DFT results

* fluorinated monoclinic HfO2(-111), with 18.3 F per nm², surface Hf atom (bonded to 4 F and 4 O; 2.2 Å below the adsorbate-free surface's top heavy atom) beside intact adsorbed Mo(CO)6, coverage 0.76 per nm²: r²SCAN on r²SCAN+rVV10 geometries (remark: the surface is metastable, as it has a lower form; a bond of the surface opens) net Bader charge of the hafnium atom in the ground state 2.73 e